Calculated properties

- orthorhombic Li2Ti3Pt2CuAl3 (Imm2, No. 44): B3LYP total magnetic moment per atom 0.0 μB per atom
- Nb5VGa2 (P-4m2): r²SCAN (remark: the magnetic order is undecided) total magnetic moment per atom 0.0 μB per atom
- tetragonal indium tin antimonide (InSn2Sb) (I-42d, No. 122): r²SCAN+rVV10 total magnetic moment per atom 0.0 μB per atom
- orthorhombic W5O12F2 (Cmmm, No. 65): r²SCAN total magnetic moment per atom 0.0 μB per atom